DFT results

Q: What does r2SCAN+D3(BJ) give for OsNaOCl$_4$ (C2/m)?
A: The volume per atom is 20.7 Å³/atom.

Q: What does PET-OMat-S (machine-learned potential) give for In$_2$Ag$_4$Au$_3$ (C2/m)?
A: The volume per atom is 18.8 Å³/atom.

Q: What does PET-OMAD-S (machine-learned potential) give for Au4Sn2Bi3 (C2/m) (remark: doubtful: it relaxed to a cell whose proportions differ from the given one's by over 8%)?
A: The volume per atom is 24.2 Å³/atom.

Q: What does r²SCAN give for ordered ScTe$_{0.5}$S$_{0.5}$ (P6$_3$/mmc)?
A: The volume per atom is 21.0 Å³/atom.